Calculated properties

HSE run on In5AlSb6 (space group R3) finished: computed minimum direct band gap = 0.555 eV
r2SCAN+rVV10+SOC run on MgTe4Y2 (space group R-3m) finished: computed minimum direct band gap = 2.087 eV
vdW-DF-cx run on LaLu3O6 (space group Pmn2_1), +2% biaxial strain parallel to (100) finished: computed minimum direct band gap = 2.507 eV
HSE06+D3(BJ) run on gallium monochloride (space group Cmcm), -0.8% axial strain in the [001] direction (remark: doubtful: it relaxed to a cell whose proportions differ from the given one's by over 8%) finished: computed minimum direct band gap = 1.710 eV, strain energy = 0.414 meV per atom, applied uniaxial stress (σ > 0 for tension) = -0.637 GPa
vdW-DF-cx run on As4Be2SiSn (space group I-4) finished: computed minimum direct band gap = 1.034 eV
HSE run on Ga3AlPAs3 (space group R3m) finished: computed minimum direct band gap = 1.836 eV
PBEsol+D3(BJ) run on rock-salt CaO (space group Fm-3m) finished: computed minimum direct band gap = 3.871 eV; vs measured: smallest direct gap 6.88 eV (NaCl type, single crystal, 2 K, direct gap at X point)
HSE run on O3SZn4 (space group I-42m) finished: computed minimum direct band gap = 2.349 eV